Compound & System & Method & Remark & Result \\
\hline
gaseous NiF(acac)⁻ & doublet, anion of: (acetylacetonato)fluoronickel & ωB97X-D3(BJ) & - & Ni-F distance 1.870 Å; Ni-O distance (center to ligand) 2.009 Å; smallest F-Ni-O angle 134 degrees; largest F-Ni-O angle 135 degrees; O-Ni-O angle 91 degrees \\
gaseous NiFCl⁺ & quartet, cation of: chlorofluoronickel & ωB97X-D3(BJ) & a ground state's spin is unsure & Ni-F distance 1.667 Å; Ni-Cl distance 2.128 Å; Cl-Ni-F angle 179 degrees \\